Computed values

formula; case; method; remark; transition level above valence band of 4H-SiC (+1/0) [eV]; transition level above valence band of 4H-SiC (0/-1) [eV]
B on Si's site with added H near the interface of nitrided SiO2 on 4H-SiC(11-20); 1.9 Å deep in the 4H-SiC, measured from interface 1; DFT-r2SCAN; "one site in one model; one charge is only metastable; the same calculation in HSE06 missed its lab check"; -0.58; 3.15